{"formula": "(116)-oriented SrPd₂Zn₂ surface", "sg": "I4/mmm", "xc": "r2SCAN meta-GGA", "surface formation energy [J/m2]": 1.0}
{"formula": "(100)-oriented YZrNi₂ surface", "sg": "P2₁/m", "case": "NSP calculation", "xc": "r2SCAN meta-GGA", "surface formation energy [J/m2]": 1.3}
{"formula": "keithconnite (Pd₂₀Te₇)", "case": "(112̄0) slab", "xc": "r2SCAN meta-GGA", "surface formation energy [J/m2]": 0.8}
{"formula": "(301)-oriented Ta₈Sn surface", "sg": "I4/mmm", "xc": "r2SCAN meta-GGA", "surface formation energy [J/m2]": 2.4}
{"formula": "(021)-oriented Na₃Au₂Bi₃ surface", "sg": "Cmcm", "xc": "r2SCAN meta-GGA", "surface formation energy [J/m2]": 0.3}
{"formula": "AgCuHgGeTe4", "sg": "I-4", "case": "(101) surface", "xc": "r2SCAN meta-GGA", "surface formation energy [J/m2]": 0.3}
{"formula": "Ca6TiO8", "sg": "Fm-3m", "case": "(210) surface", "xc": "r2SCAN meta-GGA", "surface formation energy [J/m2]": 1.2}
{"formula": "(101̄)-oriented Sc₁₆Co₂₄Ir₇As surface", "sg": "C2/m", "xc": "r2SCAN meta-GGA", "surface formation energy [J/m2]": 2.0}